* O6PbSnSr2 (Fm-3m, #225): MACE-MPA-0 (machine-learned potential) (remark: without LO-TO splitting) highest-frequency Γ mode without LO–TO splitting 746 1/cm
* BrCl2K3 (P-3m1, #164), +2% biaxial strain in the (0001) plane: PBE+D3(BJ) (remark: without LO-TO splitting) highest-frequency Γ mode without LO–TO splitting 138 1/cm
* romarchite (OSn), +2.4% biaxial strain in the (001) plane: rev-vdW-DF2 (remark: without LO-TO splitting) highest-frequency Γ mode without LO–TO splitting 402 1/cm
* RbMg2AsSe (I-4m2), -1.5% biaxial strain in the (001) plane: GGA-PBEsol (remark: without LO-TO splitting) highest-frequency Γ mode without LO–TO splitting 322 1/cm
* ordered Sn0.5Si0.5O2 (Fmmm, #69): MACE-MPA-0 (machine-learned potential) (remark: without LO-TO splitting) highest-frequency Γ mode without LO–TO splitting 1069 1/cm
* NiAs-type MgTe (P6_3/mmc, #194): r²SCAN (remark: without LO-TO splitting) highest-frequency Γ mode without LO–TO splitting 307 1/cm
* Ga2N6Sc3Y (Cm, #8): MACE-MPA-0 (machine-learned potential) (remark: without LO-TO splitting) highest-frequency Γ mode without LO–TO splitting 611 1/cm
* Co3Fe3Ni4 (P4mm, #99): MACE-MPA-0 (machine-learned potential) (remark: without LO-TO splitting) highest-frequency Γ mode without LO–TO splitting 254 1/cm
* Cd5MgS3Se3 (P3m1): MACE-MPA-0 (machine-learned potential) (remark: without LO-TO splitting) highest-frequency Γ mode without LO–TO splitting 339 1/cm
* ordered Hg0.5Zn0.5S (P3m1, #156), -1% biaxial strain in the (10-10) plane: Stillinger-Weber (force field) (remark: without LO-TO splitting) highest-frequency Γ mode without LO–TO splitting 457 1/cm
* ScTiN2 (P4/mmm), at 10 GPa: PET-OMat-S (machine-learned potential) (remark: without LO-TO splitting) highest-frequency Γ mode without LO–TO splitting 624 1/cm
* C3O8Si (C2, #5): SevenNet-l3i5 (machine-learned potential) (remark: without LO-TO splitting) highest-frequency Γ mode without LO–TO splitting 1232 1/cm
* K2S (Fm-3m, #225): GGA-PBE (remark: without LO-TO splitting) highest-frequency Γ mode without LO–TO splitting 156 1/cm
* Cd6S3Se2Te (Cm): Stillinger-Weber (force field) (remark: without LO-TO splitting) highest-frequency Γ mode without LO–TO splitting 365 1/cm
* LaIrSi3 (I4mm): PET-OMat-S (machine-learned potential) (remark: without LO-TO splitting) highest-frequency Γ mode without LO–TO splitting 373 1/cm
* Sc2Se2Te (I-4m2, #119): GGA-PBEsol (remark: without LO-TO splitting) highest-frequency Γ mode without LO–TO splitting 292 1/cm